DFT results

formula, symmetry, case, theory, result
Cr₂SiMoC₄, P3m1, -, DFT-HSE06, calculated band gap 0.0 eV
TeSe₂, C2/m, biaxially strained by -1.5% in the (100) plane, r2SCAN+D3(BJ), volume per atom 31 A^3/atom